MgCdSi2P4 (I-4) / PBEsol, with HSE06's band energies / product of the hole mobility and the 3/2 power of the relative DOS effective mass 74 cm2/V·s / μh ⊥ c (tetragonal, trigonal or hexagonal) 140 cm2/V·s
TmRuZn (Pnma) / isotropic Eliashberg theory in r²SCAN / isotropic Migdal–Eliashberg critical temperature 0.0 K
HfTaN2 (P4/mmm) / r2SCAN / density 14.53 g/cm3 / E_hull (compound itself excluded from the hull) 218 meV atom⁻¹ / cohesive energy Ec 7.41 eV per atom / density of states at the Fermi level 0.38 per eV per atom
zirconium thallium carbide (P63/mmc) / r2SCAN / ΔHf -0.75 eV per atom
Tb2TeS2 (Pnma) / HSE06 (remark: 4f levels left out) / theoretical band gap 0.68 eV
RbThF5 (P21/c) / r2SCAN / density 6.03 g/cm3 / E_hull (compound itself excluded from the hull) 1 meV atom⁻¹ / cohesive energy Ec 5.66 eV per atom
Ti2ON (R-3m) / r2SCAN / bulk modulus K 252 GPa
LaHTe (P-6m2), (11-22) surface / r2SCAN / γ_surf 0.79 J/m²
PdCu4 (Cmmm) / r2SCAN / rigidity modulus 56 GPa / Young's modulus 152 GPa
Ag3Ga (P-6m2) / linear response in r²SCAN / electron-phonon coupling constant 0.35
PdCu7 (Fm-3m), (100) surface / r2SCAN / γ_surf 1.72 J/m²
AgIn3As2Te2 (P-4m2) / r²SCANh / theoretical minimum vertical gap between the valence and conduction bands 0.49 eV / density 5.75 g/cm3 / E_hull (compound itself excluded from the hull) 12 meV atom⁻¹
Na7Ti13O26 (P-1) / r2SCAN (remark: the magnetic order is undecided) / net magnetic moment μ 0.15 μB per atom
MnFe6Ga3 (P21/m), (10-1) surface / r2SCAN / γ_surf 1.71 J/m²
Y2Ni2In (Cmmm) / r2SCAN / r2SCAN electron-phonon resistivity at room temperature in the lowest-resistivity direction, including any SOC correction 11.79 μΩ cm
Li2CdGe (Fm-3m) / r2SCAN / ΔHf -0.26 eV per atom